CdSn2I6 in C2/m, 2D form, 2 ML
functional: PBEsol+D3
calculated Eg (direct): 1.960 eV

Be4B in P4/nmm
functional: hybrid DFT (HSE06)
calculated bandgap: 0.00 eV